Computed values

DFT (r2SCAN) gives diffusion of the pair of substitutional P and a vacancy on Al sites in bulk L12 Al3Sc (remark: not checked against measurements) a migration energy barrier of 1.29 eV.